When orthorhombic potassium lanthanum manganese oxide KLa2MnO5 in Immm (spin spiral with a rotation angle of 120°) is calculated with LDA, the density of states within about 0.4 eV of the Fermi level is 0.429 states/eV per atom and the largest spin moment on one atom is 1.861 μB.
We ran mBJ on tetragonal AgRaSF in P4/nmm (uniaxial [001] strain of +3%, laterally clamped) and found that its hole mass (harmonic mean over directions) is 1.258 m_e.